Simulation summary

Compound	Symmetry	System	Theory	Result
Nb₃ReCo₂	#42	-	r2SCAN meta-GGA	calculated band gap 0.00 eV
CaPb₃F₈	#221	-	r2SCAN meta-GGA	static permittivity 20.6
Li₇BaZn₂	#160	-	r2SCAN meta-GGA	density 2.35 g/cm³; cohesive energy 1.63 eV/atom; states at Fermi level 0.543 per eV per atom
W₂ReSi₂	#127	-	PET-OMAD	rise of pressure for each kelvin at fixed volume and 300 K by a learned potential 2.33 MPa/K
Ba₂Mo₃N₇	#113	-	r2SCAN meta-GGA	energy of formation -0.81 eV/atom
La3O4Br	Amm2	-	r2SCAN meta-GGA	net moment 0.00 μB/atom
Ba₂AuGa	#160	-	r2SCAN meta-GGA	energy of formation -0.58 eV/atom
TaMo₂N	#129	-	r2SCAN meta-GGA	density 12.21 g/cm³; energy above competing phases 24 meV/atom; cohesive energy 6.66 eV/atom; states at Fermi level 0.26 per eV per atom
TiCoP	Pnma	-	r2SCAN meta-GGA	volume 12.0 Å³/atom
Mg2BeZn3	R-3m	-	r2SCAN meta-GGA	volume 14.9 Å³/atom
SrHgSbH	#164	element: Sr	PBEsol, harmonic	lowest optical phonon at Γ (negative if imaginary) by PBEsol 44 cm⁻¹; highest phonon at Γ without the LO shift by PBEsol 1261 cm⁻¹; lowest phonon among the waves that double the cell (negative if imaginary) by PBEsol 24 cm⁻¹; most imaginary phonon (negative, or 0 if there is none) by PBEsol 0 cm⁻¹; top of the phonon spectrum by PBEsol 1264 cm⁻¹; mean phonon frequency by PBEsol 267 cm⁻¹
La₂ZnO₂Te₂	#115	temperature: 300, grain: 20	r2SCAN meta-GGA	lattice thermal conductivity in its best direction at 300 K by the Boltzmann equation in r2SCAN 6.15 W/(m K); mean lattice thermal conductivity with one isotope of each element at 300 K by the Boltzmann equation in r2SCAN 5.05 W/(m K); share of the heat-carrying phonons' scattering that is by four-phonon collisions at 300 K by the Boltzmann equation in r2SCAN 6 %; free path beyond which half of the heat is carried at 300 K by the Boltzmann equation in r2SCAN 27.7 nm